Computed values

Compound & Symmetry & Case & Theory & Remark & Defect formation energy [eV] \\
\hline
CaSb & P$\bar{6}$2m, no. 189 & neutral missing calcium atom (site 2 of 2), Sb-rich case, periodic cell with 36 atoms & TM & doubtful: it includes the strain energy of another functional's geometry & 1.84 \\